Computed values

1. In5AlP4Sb2 (P3m1): DFT-r2SCAN average volume per atom 27.8 Å3/atom
2. In2Te (R-3m), P = 6 GPa: vdW-DF-cx electronic DOS in a window of about ±0.2 eV centered on the Fermi energy 0.337 states/eV per atom
3. ScPt2Pb (Fm-3m), on the lattice of ScCo2Pb: DFT-r2SCAN (remark: without LO-TO splitting) top zone-centre optical mode 262 cm^-1
4. Ni2AuPb (Fm-3m): PET-OMAD-S (machine-learned potential) bulk modulus B 148 GPa
5. Sc4GaAlN6 (Amm2): DFT-PBEsol me* 0.28 mₑ
6. Ca2BiSbO6 (R-3): MACE-MPA-0 (machine-learned potential) C44 55.50 GPa, Poisson's ratio νH in the Hill approximation 0.294, longitudinal wave velocity of the polycrystalline aggregate 5.812 km s⁻¹, aggregate shear-wave velocity VS 3.139 km s⁻¹, Debye temperature derived from elastic moduli 427.7 K
7. CuHg2InTe4 (Cm): DFT-HSE06 calculated energy gap 0.46 eV
8. BaGeAs (P-6m2): WC (remark: doubtful) electronic DOS in a window of about ±0.2 eV centered on the Fermi energy 0.451 states/eV per atom, Fermi velocity averaged over the Fermi surface 6.191 10⁵ m/s